Crystal, Space group, Theory, Bulk modulus B [GPa], experiment
Sn₂GeS₃, "P3̄m1, #164", MACE-MPA-0 (machine-learned potential), 63, -
α-V2O5, Pmmn, PET-OMAD-S+D3(BJ) (machine-learned potential), 81, bulk modulus = 50 GPa